DFT results

Task: estimate the r2SCAN result for the 14 O atoms (those within 4 Å of the defect) at an O vacancy holding one H (charge -1; as H on metal; the missing O was bonded to 4 In; nearest metals In at 1.9 Å, In at 2.1 Å, In at 2.3 Å, In at 2.6 Å and Zn at 3.1 Å) in amorphous In-Zn oxide (In:Zn = 1:1) (remark: not checked against measurements; a learned potential made the glass; it may ionize in a larger cell; metals trap two of the electrons, and in HSE06 such forms are almost never as stable as charge +1; without the cell's charged background, about 0.2 eV higher per unit of positive charge).
Answer: mean initial-state O 1s core-level shift (CLS) in binding energy vs. the same atoms without the defect -0.17 eV

Q: What does ωB97M-V//r2SCAN+rVV10 give for AlCl3 on hydroxylated α-Al2O3(0001) with 15.3 bridging OH per nm² (molecular adsorbate, areal density 0.73 nm⁻²) (remark: not checked against measurements; counts from the monomer, though the vapour can be largely dimers)?
A: The binding energy to the surface (negative if bound) is -2.58 eV.

Task: estimate the optB88-vdW//rev-vdW-DF2 result for Ru(CH2)Cp(CO)2 adsorbed on Ru(0001) (remark: the same calculation in rev-vdW-DF2 missed its lab check; some starts fell apart, so it may be short-lived).
Answer: formation energy relative to Ru(s), CH4(g), H2O(g) and H2(g) 7.69 eV

Task: estimate the transition-state theory on rev-vdW-DF2//r2SCAN+rVV10 result for the reaction [C5H7O2]* + RuO4 → [C5H7O2]O2RuO2* at a full inhibitor layer of acetylacetone (enol) (bound by Hacac + NH2* → C5H7O2* + NH3; 3.4 per nm²) on a-Si3N4 with an areal density of 4.3 per nm² for NH2 and 4.3 per nm² for NH (1.16 nm² slab cell, gas phase at 10 Pa) (remark: not checked against measurements; its edge-sharing tetrahedra may be unusually reactive; one patch of a glass that a learned potential made; the product can fall back, so it assumes a further step that takes 1 s; the slab has a lower form; with estimated vibrations).
Answer: log10 of the net rate per site in s⁻¹ at 150 °C, ignoring competing reactions 2.1, log10 of the net rate per site in s⁻¹ at 250 °C, ignoring competing reactions 1.3 and log10 of the net rate per site in s⁻¹ at 350 °C, ignoring competing reactions -0.8

Q: What does r2SCAN give for an O atom (bonded to 1 Ga and 3 Zn; 3.46 Å from the defect) at an O vacancy holding one H (charge -1; as H on metal; the missing O was bonded to 4 Zn; nearest metals Zn at 1.5 Å, Zn at 1.7 Å, In at 2.1 Å, Zn at 2.7 Å and Zn at 3.3 Å) in In-Ga-Zn oxide (amorphous, 1:1:4 metal atomic ratio) (remark: not checked against measurements; a learned potential made the glass; it may ionize in a larger cell; metals trap two of the electrons, and in HSE06 such forms are almost never as stable as charge +1; without the cell's charged background, about 0.2 eV higher per unit of positive charge; with the core hole its sign may differ)?
A: The initial-state contribution to the O 1s binding energy shift from the average over O atoms in the defect-free film is 0.56 eV and the initial-state ΔBE(O 1s) vs. the same atom without the defect is -0.16 eV.

Task: estimate the transition-state theory on optB88-vdW//r2SCAN+rVV10 result for MoO2Br2 adsorbed on a full inhibitor layer of acetylacetone (enol) (bound by Hacac → C5H7O2* + ½ H2; 3.4 per nm²), less one molecule per cell, on clean TiN (100) facet (cell footprint 1.78 nm²) (remark: not checked against measurements; the adsorbed precursor is ionized, so this holds only at about one per cell; with estimated vibrations).
Answer: Arrhenius activation energy E_a,des for desorption of the intact molecule, T = 400 °C 0.97 eV, common logarithm of k_des in s⁻¹ for the molecularly adsorbed species leaving intact at 250 °C 7.6, common logarithm of k_des in s⁻¹ for the molecularly adsorbed species leaving intact at 400 °C 9.7 and common logarithm of k_des in s⁻¹ for the molecularly adsorbed species leaving intact at 550 °C 11.0

Q: What does HSE06 on r2SCAN+rVV10 geometries give for perovskite SrTiO3:Ca (4 Ca_Sr per 8 f.u.) (one quasi-random cell, (001) film at +2% biaxial strain, space group Pm) (remark: not checked against measurements; for one orientation of the dopants)?
A: The calculated E_gap is 3.83 eV.

Q: What does r2SCAN+rVV10 on rescaled rev-vdW-DF2 geometries give for substitutional Mg on one Si site 4.1 Å below the Si-terminated NbSi2(10-12) surface (remark: the same calculation in rev-vdW-DF2 missed its lab check on pure metals)?
A: The Mg_Si defect formation energy with chemical potentials from solid Mg and solid Si is 1.65 eV.

Task: estimate the r2SCAN+rVV10 result for wurtzite AlN with Gd on 8.33% of the cation sites ((0001) film at +1% biaxial strain, one quasi-random Al44Gd4N48 cell, single domain) (remark: this method missed its lab check).
Answer: effective thin-film piezoelectric coefficient d33,f (substrate-clamped, along the surface normal) 5.81 pm/V

Task: estimate the r2SCAN+rVV10 result for a free-standing (100) film of 8 cation layers cut from tetragonal (P42/nmc) HfO2 (indexed on a 3.6 × 3.6 × 5.2 Å cell, with 3 × (O added as a peroxide) on each face per 37 Å² cell) (remark: not checked against measurements; it may have no barrier to the lower form; only metastable).
Answer: separation of cation layers 1 and 2 (layer 1 at the face with the higher vacuum level) 1.646 angstrom, separation of cation layers 2 and 3 (layer 1 at the face with the higher vacuum level) 1.871 angstrom, separation of cation layers 3 and 4 (layer 1 at the face with the higher vacuum level) 1.804 angstrom, separation of cation layers 4 and 5 (layer 1 at the face with the higher vacuum level) 1.751 angstrom, separation of cation layers 5 and 6 (layer 1 at the face with the higher vacuum level) 1.817 angstrom and separation of cation layers 6 and 7 (layer 1 at the face with the higher vacuum level) 1.822 angstrom

Task: estimate the PBE0-D3(BJ)/SMD//B3LYP-D4 result for aqueous silicon–carbon bond hydrolysis facilitated by 1,2-diaminoethane in the Si(OH)3–CH3 cluster representing a low-κ organosilicate (explicit solvation by 3 further H2O, 1 mol dm⁻³ etchant, by an associative mechanism) (remark: this method missed its lab check).
Answer: Δ‡G at 25 °C (greatest increase from the reactants or any preceding local minimum) 151.0 kJ/mol and log10 of the Eyring rate constant per bond (s⁻¹) at 25 °C and 1 M etchant -13.7

Task: estimate the B2GP-PLYP-D3(BJ)//ωB97X-D3(BJ) result for the MoF2 + Cl⁺ + 2e⁻ channel in the electron ionization of gas-phase MoF2Cl (remark: not checked against measurements).
Answer: thermodynamic threshold (T = 0 K) 17.04 eV